When Cs5(N3)Se2 [I4/mcm] is calculated with r2SCAN, the electronic dielectric permittivity ε_el (r2SCAN meta-GGA) is 3.23.
When CsNaAs2O6 [C2] is calculated with HSE06, the theoretical smallest direct gap is 5.52 eV.
When Ca2Rh2As [Fdd2] is calculated with r2SCAN, the D_calc is 5.77 g/cc, the E_compound − E_competing phases is 41 meV per atom, the cohesive energy (E_coh) is 4.41 eV/atom and the DOS at E_F is 0.32 per eV per atom.
We ran PBE on SrNi5As3 [Cmcm] and found that its volume per atom is 15 Å³ per atom.
We ran r2SCAN+U on Cs9Ni8O17 [Cm] and found that its E_f is -1.2 eV/atom.
When Li5Mg3MoO8F [R3] is calculated with r2SCAN, the theoretical bandgap is 2.8 eV.
We ran r2SCAN on Co3TiSe4 [P-4] and found that its D_calc is 5.16 g/cc and its cohesive energy (E_coh) is 4.19 eV/atom.
When Na2PdAs2 [Cmcm] is calculated with r2SCAN, the D_calc is 4.40 g/cc and the cohesive energy (E_coh) is 2.93 eV/atom.
In experiments on Na2MoO4 (Fd-3m), the density is 3.5 g/cm³. When gamma-sodium molybdate is calculated with r2SCAN, the D_calc is 3.27 g/cc, the E_compound − E_competing phases is 37 meV per atom and the cohesive energy (E_coh) is 4.94 eV/atom.
We ran a study of an altermagnet's splitting in HSE06 (with r2SCAN+U's k-mesh correction) on Mg4Co2GeO8 [I4/mmm] (remark: from a coarse k-mesh) and found that its HSE06 mean altermagnetic band splitting is 0.074 eV.
When double perovskite Cs2BiCuCl6 (gap: HSE06, wavelength: 589, thickness: 500) is calculated with r2SCAN+rVV10 with independent particles and HSE06's gap, at 589 nm, the n at 589 nm (for ħω < direct E_g) is 2.28 and the birefringence at 589 nm (if below the direct band gap) is 0.000.
We ran PBE on TiTa2Os3Si3 [Ima2] and found that its D_calc is 13.33 g/cc, its cohesive energy (E_coh) is 7.32 eV/atom and its DOS at E_F is 0.62 per eV per atom.